According to r²SCAN, Co1 Pd3 (space group P4/mmm) has a plasma frequency ωp of 6.53 eV, a √⟨v_F²⟩ of 5.00 ×10⁵ m/s, a ρ0λ product of 6.94 ×10⁻¹⁶ Ω m², a plasma frequency along the direction where it is lowest of 5.46 eV, a ħω_p (max) of 7.00 eV and a figure of merit ρλ along the optimal transport axis of 5.69 ×10⁻¹⁶ Ω m².
At the r²SCAN level, Au4 In3 Sb3 (space group P3m1) shows a plasma frequency ωp of 4.49 eV, a √⟨v_F²⟩ of 7.44 ×10⁵ m/s, a ρ0λ product of 19.4 ×10⁻¹⁶ Ω m², a plasma frequency along the direction where it is lowest of 4.24 eV, a ħω_p (max) of 4.61 eV and a figure of merit ρλ along the optimal transport axis of 18.1 ×10⁻¹⁶ Ω m².
At the r²SCAN level, Ag4 Au5 Ga1 (space group P1̄) shows a plasma frequency ωp of 6.84 eV, a √⟨v_F²⟩ of 10.7 ×10⁵ m/s, a ρ0λ product of 11.7 ×10⁻¹⁶ Ω m², a plasma frequency along the direction where it is lowest of 6.43 eV, a ħω_p (max) of 7.07 eV and a figure of merit ρλ along the optimal transport axis of 11.1 ×10⁻¹⁶ Ω m².
According to r²SCAN, SrNi2P2 (space group I4/mmm) has a plasma frequency ωp of 4.88 eV, a √⟨v_F²⟩ of 5.10 ×10⁵ m/s, a ρ0λ product of 10.8 ×10⁻¹⁶ Ω m², a plasma frequency along the direction where it is lowest of 3.05 eV, a ħω_p (max) of 5.58 eV and a figure of merit ρλ along the optimal transport axis of 8.33 ×10⁻¹⁶ Ω m².
According to r²SCAN, Mg5Ga12Al2 (space group C2/m) has a plasma frequency ωp of 4.92 eV, a √⟨v_F²⟩ of 7.49 ×10⁵ m/s, a ρ0λ product of 16.5 ×10⁻¹⁶ Ω m², a plasma frequency along the direction where it is lowest of 4.39 eV, a ħω_p (max) of 5.67 eV and a figure of merit ρλ along the optimal transport axis of 13.1 ×10⁻¹⁶ Ω m².
At the r²SCAN level, Cu3 Ni2 Ti3 (space group P6̄2m) shows a plasma frequency ωp of 2.91 eV, a √⟨v_F²⟩ of 2.89 ×10⁵ m/s, a ρ0λ product of 19.4 ×10⁻¹⁶ Ω m², a plasma frequency along the direction where it is lowest of 1.77 eV, a ħω_p (max) of 4.38 eV and a figure of merit ρλ along the optimal transport axis of 10.6 ×10⁻¹⁶ Ω m².
At the r²SCAN level, Ni1 Pd2 Sn6 (space group P2₁/c) shows a plasma frequency ωp of 4.13 eV, a √⟨v_F²⟩ of 6.08 ×10⁵ m/s, a ρ0λ product of 18.8 ×10⁻¹⁶ Ω m², a plasma frequency along the direction where it is lowest of 3.73 eV, a ħω_p (max) of 4.68 eV and a figure of merit ρλ along the optimal transport axis of 15.4 ×10⁻¹⁶ Ω m².
According to r²SCAN, Ag1 Al2 Li2 (space group R3̄m) has a plasma frequency ωp of 6.41 eV, a √⟨v_F²⟩ of 11.8 ×10⁵ m/s, a ρ0λ product of 14.3 ×10⁻¹⁶ Ω m², a plasma frequency along the direction where it is lowest of 5.69 eV, a ħω_p (max) of 6.74 eV and a figure of merit ρλ along the optimal transport axis of 13.0 ×10⁻¹⁶ Ω m².
At the r²SCAN level, Hf3 Mn1 N4 (space group I4/mmm) shows a plasma frequency ωp of 4.81 eV, a √⟨v_F²⟩ of 6.99 ×10⁵ m/s, a ρ0λ product of 15.8 ×10⁻¹⁶ Ω m², a plasma frequency along the direction where it is lowest of 4.45 eV, a ħω_p (max) of 4.98 eV and a figure of merit ρλ along the optimal transport axis of 15.3 ×10⁻¹⁶ Ω m².
According to r²SCAN, Ir1 Ru2 Sc3 (space group P3̄m1) has a plasma frequency ωp of 6.55 eV, a √⟨v_F²⟩ of 7.29 ×10⁵ m/s, a ρ0λ product of 8.89 ×10⁻¹⁶ Ω m², a plasma frequency along the direction where it is lowest of 6.51 eV, a ħω_p (max) of 6.56 eV and a figure of merit ρλ along the optimal transport axis of 8.83 ×10⁻¹⁶ Ω m².
According to r²SCAN, Ag3Zn2Al2 (space group P-1) has a plasma frequency ωp of 7.24 eV, a √⟨v_F²⟩ of 10.9 ×10⁵ m/s, a ρ0λ product of 10.8 ×10⁻¹⁶ Ω m², a plasma frequency along the direction where it is lowest of 6.48 eV, a ħω_p (max) of 7.62 eV and a figure of merit ρλ along the optimal transport axis of 9.61 ×10⁻¹⁶ Ω m².
According to r²SCAN, AgAu2 (space group P-3m1) has a plasma frequency ωp of 8.40 eV, a √⟨v_F²⟩ of 13.3 ×10⁵ m/s, a ρ0λ product of 9.55 ×10⁻¹⁶ Ω m², a plasma frequency along the direction where it is lowest of 8.37 eV, a ħω_p (max) of 8.47 eV and a figure of merit ρλ along the optimal transport axis of 9.22 ×10⁻¹⁶ Ω m².
At the r²SCAN level, Ba3 Pd4 Si4 (space group Immm) shows a plasma frequency ωp of 3.36 eV, a √⟨v_F²⟩ of 4.35 ×10⁵ m/s, a ρ0λ product of 20.2 ×10⁻¹⁶ Ω m², a plasma frequency along the direction where it is lowest of 2.47 eV, a ħω_p (max) of 4.07 eV and a figure of merit ρλ along the optimal transport axis of 14.1 ×10⁻¹⁶ Ω m².
According to r²SCAN, Mn2ZnAl (space group P4/mmm) has a plasma frequency ωp of 2.30 eV, a √⟨v_F²⟩ of 2.21 ×10⁵ m/s, a ρ0λ product of 26.3 ×10⁻¹⁶ Ω m², a plasma frequency along the direction where it is lowest of 1.95 eV, a ħω_p (max) of 2.86 eV and a figure of merit ρλ along the optimal transport axis of 20.1 ×10⁻¹⁶ Ω m².
According to r²SCAN, Mn5Fe5C4 (space group P1) has a plasma frequency ωp of 2.20 eV, a √⟨v_F²⟩ of 2.05 ×10⁵ m/s, a ρ0λ product of 22.8 ×10⁻¹⁶ Ω m², a plasma frequency along the direction where it is lowest of 2.07 eV, a ħω_p (max) of 2.33 eV and a figure of merit ρλ along the optimal transport axis of 20.9 ×10⁻¹⁶ Ω m².
According to r²SCAN, Cu4 Ge4 Sc2 Zr1 (space group Immm) has a plasma frequency ωp of 3.11 eV, a √⟨v_F²⟩ of 4.55 ×10⁵ m/s, a ρ0λ product of 26.5 ×10⁻¹⁶ Ω m², a plasma frequency along the direction where it is lowest of 2.47 eV, a ħω_p (max) of 3.49 eV and a figure of merit ρλ along the optimal transport axis of 22.9 ×10⁻¹⁶ Ω m².
According to r²SCAN, Au1 Nb1 Pd1 (space group I4mm) has a plasma frequency ωp of 5.88 eV, a √⟨v_F²⟩ of 5.68 ×10⁵ m/s, a ρ0λ product of 8.49 ×10⁻¹⁶ Ω m², a plasma frequency along the direction where it is lowest of 5.01 eV, a ħω_p (max) of 6.27 eV and a figure of merit ρλ along the optimal transport axis of 7.62 ×10⁻¹⁶ Ω m².
At the r²SCAN level, Ag4 Ga1 Mg2 (space group P1) shows a plasma frequency ωp of 5.83 eV, a √⟨v_F²⟩ of 9.41 ×10⁵ m/s, a ρ0λ product of 14.5 ×10⁻¹⁶ Ω m², a plasma frequency along the direction where it is lowest of 5.43 eV, a ħω_p (max) of 6.27 eV and a figure of merit ρλ along the optimal transport axis of 12.9 ×10⁻¹⁶ Ω m².
At the r²SCAN level, Mg3 Pd1 Rh2 (space group P4/mmm) shows a plasma frequency ωp of 5.72 eV, a √⟨v_F²⟩ of 7.28 ×10⁵ m/s, a ρ0λ product of 11.4 ×10⁻¹⁶ Ω m², a plasma frequency along the direction where it is lowest of 5.36 eV, a ħω_p (max) of 5.90 eV and a figure of merit ρλ along the optimal transport axis of 10.4 ×10⁻¹⁶ Ω m².
At the r²SCAN level, SrPd2AsH (space group Cmcm) shows a plasma frequency ωp of 3.56 eV, a √⟨v_F²⟩ of 5.46 ×10⁵ m/s, a ρ0λ product of 22.2 ×10⁻¹⁶ Ω m², a plasma frequency along the direction where it is lowest of 2.69 eV, a ħω_p (max) of 4.03 eV and a figure of merit ρλ along the optimal transport axis of 18.3 ×10⁻¹⁶ Ω m².
According to r²SCAN, CaSc4Au5 (space group P4/mmm) has a plasma frequency ωp of 4.79 eV, a √⟨v_F²⟩ of 5.62 ×10⁵ m/s, a ρ0λ product of 12.5 ×10⁻¹⁶ Ω m², a plasma frequency along the direction where it is lowest of 3.44 eV, a ħω_p (max) of 5.34 eV and a figure of merit ρλ along the optimal transport axis of 10.4 ×10⁻¹⁶ Ω m².
According to r²SCAN, Ca1 La3 N4 (space group Pm3̄m) has a plasma frequency ωp of 3.26 eV, a √⟨v_F²⟩ of 3.69 ×10⁵ m/s, a ρ0λ product of 18.9 ×10⁻¹⁶ Ω m² and a spin polarisation of the current of -93 %.
According to r²SCAN, Co1 La3 Sn1 (space group P1̄) has a plasma frequency ωp of 2.09 eV, a √⟨v_F²⟩ of 2.44 ×10⁵ m/s, a ρ0λ product of 29.7 ×10⁻¹⁶ Ω m², a plasma frequency along the direction where it is lowest of 1.76 eV, a ħω_p (max) of 2.36 eV and a figure of merit ρλ along the optimal transport axis of 23.7 ×10⁻¹⁶ Ω m².
At the r²SCAN level, Rh1 Ti2 Zr1 (space group Immm) shows a plasma frequency ωp of 3.73 eV, a √⟨v_F²⟩ of 3.39 ×10⁵ m/s, a ρ0λ product of 12.9 ×10⁻¹⁶ Ω m², a plasma frequency along the direction where it is lowest of 2.50 eV, a ħω_p (max) of 4.72 eV and a figure of merit ρλ along the optimal transport axis of 8.36 ×10⁻¹⁶ Ω m².
According to r²SCAN, Sc8Ge3PSe4 (space group R-3m) has a plasma frequency ωp of 2.93 eV, a √⟨v_F²⟩ of 6.02 ×10⁵ m/s, a ρ0λ product of 35.1 ×10⁻¹⁶ Ω m², a plasma frequency along the direction where it is lowest of 2.85 eV, a ħω_p (max) of 2.97 eV and a figure of merit ρλ along the optimal transport axis of 34.1 ×10⁻¹⁶ Ω m².
At the r²SCAN level, Cr1 Mn1 Mo1 (space group Imma) shows a plasma frequency ωp of 3.31 eV, a √⟨v_F²⟩ of 2.30 ×10⁵ m/s, a ρ0λ product of 11.4 ×10⁻¹⁶ Ω m², a plasma frequency along the direction where it is lowest of 2.78 eV, a ħω_p (max) of 3.88 eV and a figure of merit ρλ along the optimal transport axis of 8.83 ×10⁻¹⁶ Ω m².
According to r²SCAN+U, Ca1 Mn2 O6 Pu1 (space group Cm) has a plasma frequency ωp of 2.17 eV, a √⟨v_F²⟩ of 2.03 ×10⁵ m/s, a ρ0λ product of 28.3 ×10⁻¹⁶ Ω m², a plasma frequency along the direction where it is lowest of 1.91 eV, a ħω_p (max) of 2.33 eV and a figure of merit ρλ along the optimal transport axis of 25.3 ×10⁻¹⁶ Ω m².
At the r²SCAN+rVV10 level, Br6 Rb3 Zn1 (space group Cmc2₁) shows a plasma frequency ωp of 2.03 eV, a √⟨v_F²⟩ of 10.5 ×10⁵ m/s, a ρ0λ product of 125 ×10⁻¹⁶ Ω m², a plasma frequency along the direction where it is lowest of 0.00 eV, a ħω_p (max) of 3.52 eV and a figure of merit ρλ along the optimal transport axis of 41.6 ×10⁻¹⁶ Ω m².
At the r²SCAN level, Fe3 Ir4 Rh2 (space group C2/m) shows a plasma frequency ωp of 2.66 eV, a √⟨v_F²⟩ of 2.35 ×10⁵ m/s, a ρ0λ product of 17.9 ×10⁻¹⁶ Ω m², a plasma frequency along the direction where it is lowest of 2.16 eV, a ħω_p (max) of 3.05 eV and a figure of merit ρλ along the optimal transport axis of 13.4 ×10⁻¹⁶ Ω m².
At the r²SCAN level, C1 Mn6 N1 Zn2 (space group P4/mmm) shows a plasma frequency ωp of 3.11 eV, a √⟨v_F²⟩ of 3.58 ×10⁵ m/s, a ρ0λ product of 20.0 ×10⁻¹⁶ Ω m², a plasma frequency along the direction where it is lowest of 2.62 eV, a ħω_p (max) of 3.33 eV and a figure of merit ρλ along the optimal transport axis of 17.5 ×10⁻¹⁶ Ω m².
According to r²SCAN, Fe12NiGe3 (space group Pm-3m) has a plasma frequency ωp of 4.78 eV, a √⟨v_F²⟩ of 4.02 ×10⁵ m/s, a ρ0λ product of 12.0 ×10⁻¹⁶ Ω m² and a spin polarisation of the current of 83 %.
According to r²SCAN, Fe1 Ir1 Si1 (space group Pnma) has a plasma frequency ωp of 3.78 eV, a √⟨v_F²⟩ of 3.43 ×10⁵ m/s, a ρ0λ product of 14.2 ×10⁻¹⁶ Ω m², a plasma frequency along the direction where it is lowest of 3.53 eV, a ħω_p (max) of 4.12 eV and a figure of merit ρλ along the optimal transport axis of 11.4 ×10⁻¹⁶ Ω m².